## Sr₂BiGeSe₅ in Cmc2₁, no. 36
r²SCAN+rVV10 results
V_zz at the Bi nucleus: -23.1 ×10²¹ V/m²
asymmetry parameter η of the Bi EFG tensor: 0.15
modulus of the bismuth nuclear quadrupole coupling e²Qq/h: 236 MHz
max. NQR freq. (Bi): 39.3 MHz
V_zz at the Ge nucleus: -6.42 ×10²¹ V/m²
asymmetry parameter η of the Ge EFG tensor: 0.55

## YScPd₄Ga₂ in P6̄m2, no. 187
r²SCAN results
V_zz at the Y nucleus: -5.15 ×10²¹ V/m²
asymmetry parameter η of the Y EFG tensor: 0.00
V_zz at the Sc nucleus: -2.17 ×10²¹ V/m²
asymmetry parameter η of the Sc EFG tensor: 0.00
modulus of the scandium nuclear quadrupole coupling e²Qq/h: 11.5 MHz
max. NQR freq. (Sc): 2.47 MHz

## V₅CrFe₂ in I4/mmm, no. 139
r²SCAN results
V_zz at the Cr nucleus: 2.18 ×10²¹ V/m²
asymmetry parameter η of the Cr EFG tensor: 0.00
modulus of the chromium nuclear quadrupole coupling e²Qq/h: 7.89 MHz
max. NQR freq. (Cr): 3.95 MHz
V_zz at the Fe nucleus: -3.05 ×10²¹ V/m²
asymmetry parameter η of the Fe EFG tensor: 0.00

## C₁₆H₁₃FO₃S in P1̄, no. 2
r²SCAN+rVV10 results
V_zz at the S nucleus: 1.68 ×10²¹ V/m²
asymmetry parameter η of the S EFG tensor: 0.44
modulus of the sulfur nuclear quadrupole coupling e²Qq/h: 2.81 MHz
max. NQR freq. (S): 1.45 MHz
V_zz at the F nucleus: 27.4 ×10²¹ V/m²
asymmetry parameter η of the F EFG tensor: 0.15

## Ba₃Ga₃Si₂ in Cmcm, no. 63
r²SCAN results
V_zz at the Si nucleus: -2.80 ×10²¹ V/m²
asymmetry parameter η of the Si EFG tensor: 0.19

## Ta₃Mn in P4/mmm, no. 123
r²SCAN results
V_zz at the Mn nucleus: -2.33 ×10²¹ V/m²
asymmetry parameter η of the Mn EFG tensor: 0.00
modulus of the manganese nuclear quadrupole coupling e²Qq/h: 18.6 MHz
max. NQR freq. (Mn): 5.57 MHz

## Ca₂CoRu₃Si₄ in P4̄m2, no. 115
r²SCAN results
V_zz at the Ca nucleus: -3.13 ×10²¹ V/m²
asymmetry parameter η of the Ca EFG tensor: 0.08
modulus of the calcium nuclear quadrupole coupling e²Qq/h: 3.09 MHz
max. NQR freq. (Ca): 0.662 MHz
V_zz at the Co nucleus: -2.33 ×10²¹ V/m²
asymmetry parameter η of the Co EFG tensor: 0.00

## Y₂Pd₂Al in C2/c, no. 15
r²SCAN results
V_zz at the Y nucleus: 4.57 ×10²¹ V/m²
asymmetry parameter η of the Y EFG tensor: 0.40
V_zz at the Pd nucleus: 13.4 ×10²¹ V/m²
asymmetry parameter η of the Pd EFG tensor: 0.29
modulus of the palladium nuclear quadrupole coupling e²Qq/h: 213 MHz
max. NQR freq. (Pd): 63.0 MHz

## C₆H₁₀N₄O in P1̄, no. 2
r²SCAN+rVV10 results
V_zz at the O nucleus: 12.1 ×10²¹ V/m²
asymmetry parameter η of the O EFG tensor: 0.97
modulus of the oxygen nuclear quadrupole coupling e²Qq/h: 7.51 MHz
max. NQR freq. (O): 2.00 MHz

## CuAuGa₂Te₄ in I4̄, no. 82
r²SCAN+rVV10 results
V_zz at the Cu nucleus: 0.74 ×10²¹ V/m²
asymmetry parameter η of the Cu EFG tensor: 0.00
modulus of the copper nuclear quadrupole coupling e²Qq/h: 3.92 MHz
max. NQR freq. (Cu): 1.96 MHz
V_zz at the Te nucleus: -23.2 ×10²¹ V/m²
asymmetry parameter η of the Te EFG tensor: 0.80

## ScCu4ZnGa2 in R-3m
r²SCAN results
V_zz at the Sc nucleus: -1.26 ×10²¹ V/m²
asymmetry parameter η of the Sc EFG tensor: 0.00
modulus of the scandium nuclear quadrupole coupling e²Qq/h: 6.70 MHz
max. NQR freq. (Sc): 1.43 MHz
V_zz at the Zn nucleus: 0.14 ×10²¹ V/m²
asymmetry parameter η of the Zn EFG tensor: 0.00

## CuGa3As2Se2 in P-4m2
r²SCAN results
V_zz at the Cu nucleus: -1.30 ×10²¹ V/m²
asymmetry parameter η of the Cu EFG tensor: 0.00
modulus of the copper nuclear quadrupole coupling e²Qq/h: 6.92 MHz
max. NQR freq. (Cu): 3.46 MHz
V_zz at the As nucleus: 0.61 ×10²¹ V/m²
asymmetry parameter η of the As EFG tensor: 0.92

## La2Ir3ZnSn4 in P-4m2
r²SCAN results
V_zz at the La nucleus: 6.82 ×10²¹ V/m²
asymmetry parameter η of the La EFG tensor: 0.61
modulus of the lanthanum nuclear quadrupole coupling e²Qq/h: 34.0 MHz
max. NQR freq. (La): 7.00 MHz
V_zz at the Zn nucleus: -0.94 ×10²¹ V/m²
asymmetry parameter η of the Zn EFG tensor: 0.00

## K₂Sc₂PaS₆ in C2/m, no. 12
r²SCAN+rVV10 results
V_zz at the K nucleus: -2.04 ×10²¹ V/m²
asymmetry parameter η of the K EFG tensor: 0.01
modulus of the potassium nuclear quadrupole coupling e²Qq/h: 2.97 MHz
max. NQR freq. (K): 1.49 MHz
V_zz at the Sc nucleus: 0.53 ×10²¹ V/m²
asymmetry parameter η of the Sc EFG tensor: 0.36

## Sc₆BiAs₂Te₃ in C2/m, no. 12
r²SCAN results
V_zz at the Bi nucleus: 7.24 ×10²¹ V/m²
asymmetry parameter η of the Bi EFG tensor: 0.08
modulus of the bismuth nuclear quadrupole coupling e²Qq/h: 73.8 MHz
max. NQR freq. (Bi): 12.3 MHz
V_zz at the As nucleus: -1.44 ×10²¹ V/m²
asymmetry parameter η of the As EFG tensor: 0.03

## ZrNbSn in I4/mmm, no. 139
r²SCAN results
V_zz at the Zr nucleus: -5.73 ×10²¹ V/m²
asymmetry parameter η of the Zr EFG tensor: 0.00
modulus of the zirconium nuclear quadrupole coupling e²Qq/h: 24.4 MHz
max. NQR freq. (Zr): 7.32 MHz
V_zz at the Nb nucleus: -2.93 ×10²¹ V/m²
asymmetry parameter η of the Nb EFG tensor: 0.53

## GaPSe₄ in P4̄2c, no. 112
r²SCAN+rVV10 results
V_zz at the Ga nucleus: -2.42 ×10²¹ V/m²
asymmetry parameter η of the Ga EFG tensor: 0.05
modulus of the gallium nuclear quadrupole coupling e²Qq/h: 10.0 MHz
max. NQR freq. (Ga): 5.00 MHz
V_zz at the P nucleus: 0.199 ×10²¹ V/m²
asymmetry parameter η of the P EFG tensor: 0.18

## VW₂Si₆ in C222, no. 21
r²SCAN results
V_zz at the V nucleus: -2.11 ×10²¹ V/m²
asymmetry parameter η of the V EFG tensor: 0.31
modulus of the vanadium nuclear quadrupole coupling e²Qq/h: 2.65 MHz
max. NQR freq. (V): 0.563 MHz
V_zz at the W nucleus: -8.79 ×10²¹ V/m²
asymmetry parameter η of the W EFG tensor: 0.09

## Cs2KTlF6 in Fm-3m
r²SCAN results
V_zz at the Cs nucleus: 0.00 ×10²¹ V/m²
V_zz at the K nucleus: 0.00 ×10²¹ V/m²
V_zz at the Tl nucleus: 0.00 ×10²¹ V/m²
V_zz at the F nucleus: 8.43 ×10²¹ V/m²
asymmetry parameter η of the F EFG tensor: 0.00

## CaFeCoAs₂ in I4̄m2, no. 119
r²SCAN results
V_zz at the Ca nucleus: -0.63 ×10²¹ V/m²
asymmetry parameter η of the Ca EFG tensor: 0.18
modulus of the calcium nuclear quadrupole coupling e²Qq/h: 0.618 MHz
max. NQR freq. (Ca): 0.132 MHz
V_zz at the Fe nucleus: -2.81 ×10²¹ V/m²
asymmetry parameter η of the Fe EFG tensor: 0.93

## Pr₁₁Ni₄In₉ in Cmmm, no. 65
r²SCAN results
V_zz at the Ni nucleus: 7.11 ×10²¹ V/m²
asymmetry parameter η of the Ni EFG tensor: 0.55
modulus of the nickel nuclear quadrupole coupling e²Qq/h: 27.8 MHz
max. NQR freq. (Ni): 14.6 MHz

## KAg₂NbSe₄ in Ama2, no. 40
r²SCAN+rVV10 results
V_zz at the K nucleus: -0.89 ×10²¹ V/m²
asymmetry parameter η of the K EFG tensor: 0.47
modulus of the potassium nuclear quadrupole coupling e²Qq/h: 1.30 MHz
max. NQR freq. (K): 0.672 MHz
V_zz at the Nb nucleus: -1.71 ×10²¹ V/m²
asymmetry parameter η of the Nb EFG tensor: 0.05

## Y₁₂Ni₆Bi in Im3̄, no. 204
r²SCAN results
V_zz at the Bi nucleus: 0.00 ×10²¹ V/m²

## Na₃Cd₃RuO₈ in R3̄m, no. 166
r²SCAN results
V_zz at the Ru nucleus: 6.73 ×10²¹ V/m²
asymmetry parameter η of the Ru EFG tensor: 0.00
modulus of the ruthenium nuclear quadrupole coupling e²Qq/h: 74.9 MHz
max. NQR freq. (Ru): 22.5 MHz